DFT results

## MoWS4 [Pmm2, no. 25]
r²SCAN+rVV10 results
formation energy: -0.93 eV/atom

## MgBaO2 [P3121, no. 152]
diffusion Monte Carlo on cohesion (with LDA's fixed nodes, against r²SCAN+rVV10) results
correction by diffusion Monte Carlo to the cohesive energy: -0.29 eV per atom